DFT results

We ran DFT-PBEsol on Se substituting for O (site 2 of 3) in BaWO4 in P21/m (1 in 16) and found that its calculated largest gap near E_F is 2.077 eV and its calculated gap between the highest occupied and lowest unoccupied levels is 2.077 eV.

When the Bi_{Cd} defect in tetragonal BeCdGe2As4 in I-4 (1 out of 5) is calculated with hybrid DFT (HSE06) (remark: doubtful), the calculated largest gap near E_F is 0.336 eV.

We ran GW (G0W0 from r²SCAN) on triclinic Te2O3F2 in P-1 and found that its calculated largest gap near E_F is 5.314 eV and its calculated gap between the highest occupied and lowest unoccupied levels is 5.314 eV.

We ran hybrid DFT (HSE06) on RaPdO3 in P63mc and found that its calculated largest gap near E_F is 3.191 eV and its calculated gap between the highest occupied and lowest unoccupied levels is 3.191 eV.

When substitutional vanadium on the molybdenum site in tetragonal Cu2MoSe4 in I-42m (1 out of 5) is calculated with rVV10, the calculated largest gap near E_F is 0.760 eV and the calculated gap between the highest occupied and lowest unoccupied levels is 0.000 eV.

We ran DD-RSH-CAM on Li substituting for P (site 4 of 5) in BeP2 in C2/c (1 in 32) and found that its calculated largest gap near E_F is 1.104 eV and its calculated gap between the highest occupied and lowest unoccupied levels is 1.104 eV.

When the Se_{S} defect in orthorhombic ordered MgS0.25Te0.75 in Pmn21 (1 out of 4) is calculated with hybrid DFT (HSE06), the calculated largest gap near E_F is 3.262 eV and the calculated gap between the highest occupied and lowest unoccupied levels is 3.262 eV.

When undoped AgAlO2 (orthorhombic β, Pna21) is measured, the band gap is 2.95 eV. We ran DFT (r2SCAN) on the Ga_{Ag} defect in orthorhombic AgAlO2 (doped with 25% gallium) and found that its calculated largest gap near E_F is 1.367 eV and its calculated gap between the highest occupied and lowest unoccupied levels is 1.367 eV.